According to r²SCAN, a neutral Hg-site vacancy (next to 4 S) in orthorhombic Cd3Hg2S4Te [Imm2] (30 atoms per supercell) has an average outward movement of the atoms coordinating the defect site of -0.092 Å and a maximum host-atom displacement Δr_max of 0.212 Å.
At the HSE level, a neutral O-site vacancy (next to 1 Sn) in cubic Ba4LaSn3O12 [Im-3m] (40-atom supercell, elemental reference states) (remark: doubtful: it includes the strain energy of another functional's geometry) shows a ΔEf of -1.47 eV.
At the TASK level, a Ge-on-O substitution (site 3 of 3) in hexagonal perovskite Ba5Ta4O15 (1 out of 15) (remark: doubtful: the moment doesn't fit the electron count, so bands are partly filled on this k-mesh) shows a net spin magnetic moment per cell of 1.506 Bohr magnetons and a highest spin moment of any atom of 0.579 Bohr magnetons.
According to HSE, Sb substituting for S (site 4 of 4) in Hg2ZnS2Se [Cm] (1 in 12) has a calculated largest Eg near the Fermi energy of 0.587 eV.
At the GAM level, FeZn3 [I4/mmm] shows a density of states within about 0.4 eV of the Fermi energy of 0.611 states/eV per atom, a spin polarization ratio near the Fermi energy of -53.23 % and a highest spin moment of any atom of 2.429 Bohr magnetons.
At the r²SCAN level, orthorhombic Cs3AgF4 (1 0 0) [Immm] (6.0 Å thin film) shows an electron affinity (EA) of 1.48 eV.
According to OFR2, a neutral Ca interstitial in rhombohedral Ca4RhAg3 [R-3m] (32-atom supercell, elemental reference states) (remark: doubtful: it includes the strain energy of another functional's geometry) has a ΔEf of 2.09 eV.
According to HSE, tetragonal Nb4VRu (1 1 0) [P4/mmm] (11.2 Å thin film) has a calculated band gap of 0.00 eV.
According to HSE, the (11-20) surface of SrRhF6 [R-3m] (10.8 Å film) has a calculated band gap of 1.35 eV.
At the r2SCAN+rVV10 level, a sheet of rhombohedral InGe6Te8 [R-3] (1L) shows a calculated band gap of 0.00 eV.
At the sX-LDA level, a sheet of Ge2Si10H3 (Br substituted for the outermost H atoms) shows a calculated lowest direct band-gap energy E_dir of 1.251 eV.
At the GGA-PBEsol level, a neutral O interstitial in Li14P2N6O3 [P-3] (25-atom cell) shows a calculated largest Eg near the Fermi energy of 3.818 eV and a calculated occupied-unoccupied gap of 3.818 eV.
According to HISS, a neutral Ca vacancy in Ca2CrPO7 [Cm] (33-atom cell) (remark: doubtful) has a calculated largest Eg near the Fermi energy of 1.677 eV.
At the PET-OMat-S (machine-learned potential) level, a neutral Se vacancy in Cd3Zn3S4Se2 [P-4m2] (24-atom cell, from the pure elements) shows a ΔEf of 2.66 eV.
At the r²SCAN level, monoclinic InGa5Al4P6Sb4 [C2] shows a mean atomic volume of 24.1 Å³ per atom.
At the N12 level, Pb substituting for Ge (next to 2 Ge, 4 Hf and 3 Zr) in HfZrGe2 [Pmc21] (1 in 16) shows a density of states within about 0.4 eV of the Fermi energy of 0.327 states/eV per atom.